Calculated properties

r2SCAN+rVV10 gives Gd<sub>2</sub>Ni<sub>2</sub>Al (space group Immm, No. 71) a density of 8.15 g/cm³, an energy above competing phases of -12 meV/atom, a cohesive energy of 4.89 eV/atom and a states at Fermi level of 0.69 per eV per atom.
DFT (r2SCAN) predicts that the (010) surface of Pd5Te2 (space group C2/m) has a work function of 4.78 eV.
DFT (r2SCAN) predicts that Sc2InSe4 (space group C2/m) has a net moment of 0.00 μB/atom.
r2SCAN+rVV10 gives SrRhSn<sub>4</sub> (space group Cmcm, No. 63) a bulk modulus of 69 GPa.
DFT (r2SCAN) predicts that an isolated Ne solute atom in ZrTa<sub>3</sub>C<sub>4</sub> (space group I4/mmm, No. 139) has a heat of solution of Ne on C's site of 5.09 eV, a heat of solution of Ne on C's site at saturation of 5.09 eV and a change of volume by one atom of Ne on C's site of 9.7 Å³.
DFT (r2SCAN) gives Sc<sub>5</sub>HfN<sub>5</sub> (space group C2/m, No. 12) a volume of 12.5 Å³/atom.
DFT (r2SCAN) predicts that AgZn<sub>3</sub>InS<sub>5</sub> (space group P1, No. 1) has a volume of 21.4 Å³/atom.
DFT (r2SCAN) gives AcPd2Al5 (space group Immm) a volume of 19.2 Å³/atom.
derived from HSE06, and from the study of self-trapping (r2SCAN+rVV10, with the carrier's self-interaction removed), with any spin-orbit correction gives Sr<sub>2</sub>SnO<sub>4</sub> (space group Pbam, No. 55) a theoretical band gap, with any spin-orbit shift, less the depth of the self-trapped hole's level of 2.54 eV.
DFT (r2SCAN) gives HfTi<sub>2</sub>P (space group P4<sub>2</sub>/n, No. 86) a bulk modulus of 147 GPa.
HSE06, as a correction to r2SCAN+rVV10 gives a (110)-oriented surface of Sn<sub>4</sub>(CO<sub>3</sub>)I<sub>6</sub>·H<sub>2</sub>O (space group P2<sub>1</sub>/m, No. 11) an ionisation energy by HSE06 of 5.91 eV.
r2SCAN+rVV10 gives Hg6Tl (space group P4/mmm) a net moment of 0.00 μB/atom.